DFT results

trigonal AsCl6CsPb (No. 149) | r2SCAN + spin-orbit coupling | spin-orbit-induced spin splitting in the valence band 0.00 meV | conduction-band spin splitting 0.00 meV
monoclinic Cl2ISi (No. 12) | r2SCAN + spin-orbit coupling | spin-orbit-induced spin splitting in the valence band 0.00 meV | coefficient α of the SOC-induced valence-band spin splitting 0.00 eV Å | conduction-band spin splitting 0.00 meV | spin-splitting coefficient α for conduction electrons 0.00 eV Å
monoclinic ordered SnTe0.5S1.5 (No. 12) | r2SCAN + spin-orbit coupling | spin-orbit-induced spin splitting in the valence band 0.00 meV | coefficient α of the SOC-induced valence-band spin splitting 0.00 eV Å | conduction-band spin splitting 0.00 meV | spin-splitting coefficient α for conduction electrons 0.00 eV Å
rhombohedral BiCaO3 (No. 146) | r2SCAN + spin-orbit coupling | spin-orbit-induced spin splitting in the valence band 0.00 meV | conduction-band spin splitting 9 meV | spin-splitting coefficient α for conduction electrons 0.09 eV Å
tetragonal F6NaPbY (No. 102) | r2SCAN + spin-orbit coupling | spin-orbit-induced spin splitting in the valence band 0.00 meV | coefficient α of the SOC-induced valence-band spin splitting 0.08 eV Å | conduction-band spin splitting 18 meV | spin-splitting coefficient α for conduction electrons 0.18 eV Å
trigonal As2Fr2S6Sn (No. 164) | r2SCAN + spin-orbit coupling | spin-orbit-induced spin splitting in the valence band 0.00 meV | coefficient α of the SOC-induced valence-band spin splitting 0.00 eV Å | conduction-band spin splitting 0.00 meV | spin-splitting coefficient α for conduction electrons 0.00 eV Å
monoclinic LiPaS2Se (No. 11) | r2SCAN + spin-orbit coupling | spin-orbit-induced spin splitting in the valence band 0.00 meV | coefficient α of the SOC-induced valence-band spin splitting 0.00 eV Å | conduction-band spin splitting 0.00 meV | spin-splitting coefficient α for conduction electrons 0.00 eV Å
Cs6OCl4 (R-3c) | r2SCAN + spin-orbit coupling | spin-orbit-induced spin splitting in the valence band 0.00 meV | coefficient α of the SOC-induced valence-band spin splitting 0.00 eV Å | conduction-band spin splitting 0.00 meV | spin-splitting coefficient α for conduction electrons 0.00 eV Å
tetragonal ordered Cs0.5Rb0.5H (No. 123) | r2SCAN + spin-orbit coupling | spin-orbit-induced spin splitting in the valence band 0.00 meV | coefficient α of the SOC-induced valence-band spin splitting 0.00 eV Å | conduction-band spin splitting 0.00 meV | spin-splitting coefficient α for conduction electrons 0.00 eV Å
TaVO5 (P4/n) | r2SCAN + spin-orbit coupling | spin-orbit-induced spin splitting in the valence band 0.00 meV | coefficient α of the SOC-induced valence-band spin splitting 0.00 eV Å | conduction-band spin splitting 0.00 meV | spin-splitting coefficient α for conduction electrons 0.00 eV Å
hexagonal AuGeLa3S7 (No. 173) | r2SCAN + spin-orbit coupling | spin-orbit-induced spin splitting in the valence band 10 meV | coefficient α of the SOC-induced valence-band spin splitting 0.06 eV Å | conduction-band spin splitting 0.00 meV
Ca6N3HBr2 (P-3m1) | r2SCAN + spin-orbit coupling | spin-orbit-induced spin splitting in the valence band 0.00 meV | coefficient α of the SOC-induced valence-band spin splitting 0.00 eV Å | conduction-band spin splitting 0.00 meV | spin-splitting coefficient α for conduction electrons 0.00 eV Å
triclinic C11H8BrN3O (No. 2) | r2SCAN + spin-orbit coupling | spin-orbit-induced spin splitting in the valence band 0.00 meV | coefficient α of the SOC-induced valence-band spin splitting 0.00 eV Å | conduction-band spin splitting 0.00 meV | spin-splitting coefficient α for conduction electrons 0.00 eV Å
monoclinic BiHgOS (No. 5) | r2SCAN + spin-orbit coupling | spin-orbit-induced spin splitting in the valence band 6 meV | conduction-band spin splitting 170 meV | spin-splitting coefficient α for conduction electrons 0.62 eV Å
orthorhombic Br4CsPdTl (No. 47) | r2SCAN + spin-orbit coupling | spin-orbit-induced spin splitting in the valence band 0.00 meV | coefficient α of the SOC-induced valence-band spin splitting 0.00 eV Å | conduction-band spin splitting 0.00 meV | spin-splitting coefficient α for conduction electrons 0.00 eV Å
tetragonal Br5CsSn2 (No. 140) | r2SCAN + spin-orbit coupling | spin-orbit-induced spin splitting in the valence band 0.00 meV | coefficient α of the SOC-induced valence-band spin splitting 0.00 eV Å | conduction-band spin splitting 0.00 meV | spin-splitting coefficient α for conduction electrons 0.00 eV Å
PbSeO3 (P21/m) | r2SCAN + spin-orbit coupling | spin-orbit-induced spin splitting in the valence band 0.00 meV | coefficient α of the SOC-induced valence-band spin splitting 0.00 eV Å | conduction-band spin splitting 0.00 meV | spin-splitting coefficient α for conduction electrons 0.00 eV Å
triclinic Cd2MgO8P2 (No. 2) | r2SCAN + spin-orbit coupling | spin-orbit-induced spin splitting in the valence band 0.00 meV | coefficient α of the SOC-induced valence-band spin splitting 0.00 eV Å | conduction-band spin splitting 0.00 meV | spin-splitting coefficient α for conduction electrons 0.00 eV Å
Bi2Ga2Al2O9 (Pbam) | r2SCAN + spin-orbit coupling | spin-orbit-induced spin splitting in the valence band 0.00 meV | coefficient α of the SOC-induced valence-band spin splitting 0.00 eV Å | conduction-band spin splitting 0.00 meV | spin-splitting coefficient α for conduction electrons 0.00 eV Å
monoclinic F6Li5Na (No. 12) | r2SCAN + spin-orbit coupling | spin-orbit-induced spin splitting in the valence band 0.00 meV | coefficient α of the SOC-induced valence-band spin splitting 0.00 eV Å | conduction-band spin splitting 0.00 meV | spin-splitting coefficient α for conduction electrons 0.00 eV Å
orthorhombic Cl5CuMgNa2 (No. 36) | r2SCAN + spin-orbit coupling | spin-orbit-induced spin splitting in the valence band 69 meV | coefficient α of the SOC-induced valence-band spin splitting 0.41 eV Å | conduction-band spin splitting 0.00 meV
triclinic C32H28Br2N8O2 (No. 2) | r2SCAN + spin-orbit coupling | spin-orbit-induced spin splitting in the valence band 0.00 meV | coefficient α of the SOC-induced valence-band spin splitting 0.00 eV Å | conduction-band spin splitting 0.00 meV | spin-splitting coefficient α for conduction electrons 0.00 eV Å
Li2ThSnCl8 (P-1) | r2SCAN + spin-orbit coupling | spin-orbit-induced spin splitting in the valence band 0.00 meV | coefficient α of the SOC-induced valence-band spin splitting 0.00 eV Å | conduction-band spin splitting 0.00 meV | spin-splitting coefficient α for conduction electrons 0.00 eV Å
tetragonal PS4Y (No. 142) | r2SCAN + spin-orbit coupling | spin-orbit-induced spin splitting in the valence band 0.00 meV | coefficient α of the SOC-induced valence-band spin splitting 0.00 eV Å | conduction-band spin splitting 0.00 meV | spin-splitting coefficient α for conduction electrons 0.00 eV Å
monoclinic Cr2NaO8Rh (No. 12) | r2SCAN + spin-orbit coupling | spin-orbit-induced spin splitting in the valence band 0.00 meV | coefficient α of the SOC-induced valence-band spin splitting 0.00 eV Å | conduction-band spin splitting 0.00 meV | spin-splitting coefficient α for conduction electrons 0.00 eV Å
rhombohedral Ag2H6Rb2Sr (No. 166) | r2SCAN + spin-orbit coupling | spin-orbit-induced spin splitting in the valence band 0.00 meV | coefficient α of the SOC-induced valence-band spin splitting 0.00 eV Å | conduction-band spin splitting 0.00 meV | spin-splitting coefficient α for conduction electrons 0.00 eV Å
orthorhombic Cl3Cu2Fr (No. 63) | r2SCAN + spin-orbit coupling | spin-orbit-induced spin splitting in the valence band 0.00 meV | coefficient α of the SOC-induced valence-band spin splitting 0.00 eV Å | conduction-band spin splitting 0.00 meV | spin-splitting coefficient α for conduction electrons 0.00 eV Å
CsBi3Se5 (Pnma) | r2SCAN + spin-orbit coupling | spin-orbit-induced spin splitting in the valence band 0.00 meV | coefficient α of the SOC-induced valence-band spin splitting 0.00 eV Å | conduction-band spin splitting 0.00 meV | spin-splitting coefficient α for conduction electrons 0.00 eV Å
monoclinic BBr3P4S3 (No. 11) | r2SCAN + spin-orbit coupling | spin-orbit-induced spin splitting in the valence band 0.00 meV | coefficient α of the SOC-induced valence-band spin splitting 0.00 eV Å | conduction-band spin splitting 0.00 meV | spin-splitting coefficient α for conduction electrons 0.00 eV Å
monoclinic C4HBr2NO2 (No. 14) | r2SCAN + spin-orbit coupling | spin-orbit-induced spin splitting in the valence band 0.00 meV | coefficient α of the SOC-induced valence-band spin splitting 0.00 eV Å | conduction-band spin splitting 0.00 meV | spin-splitting coefficient α for conduction electrons 0.00 eV Å
monoclinic C8H7FO3 (No. 5) | r2SCAN + spin-orbit coupling | spin-orbit-induced spin splitting in the valence band 0.00 meV | conduction-band spin splitting 0.00 meV
orthorhombic GaO5ScSr2 (No. 36) | r2SCAN + spin-orbit coupling | spin-orbit-induced spin splitting in the valence band 0.00 meV | conduction-band spin splitting 0.00 meV